formula	symmetry	system	functional	remark	result
Nb4AsP3	Pmm2	Zr substituting for Nb (site 3 of 4), under -2% of biaxial strain in the (001) plane ({001} on the underlying tetragonal axes), 25% Zr	LAK	-	electronic DOS in a window of about ±0.4 eV centered on the Fermi energy 0.497 states/eV per atom
ordered Hf0.5Ti0.5N	No. 123	As dopant on a N site (next to 4 Hf and 2 Ti), 12.5% As substitution	BLYP	-	electronic DOS in a window of about ±0.4 eV centered on the Fermi energy 0.410 states/eV per atom
Ta2W4CN5	No. 8	-	DFT-PBEsol	-	electronic DOS in a window of about ±0.4 eV centered on the Fermi energy 0.385 states/eV per atom; excess enthalpy over a mechanical mixture of Amm2 TaW2N3 and Amm2 TaW2C3 -37.59 meV atom⁻¹
ordered Sn0.2Ge0.2Si0.6	No. 160	-	DFT-PBEsol	doubtful: it relaxed to a cell whose proportions differ from the given one's by over 8%	electronic DOS in a window of about ±0.4 eV centered on the Fermi energy 0.070 states/eV per atom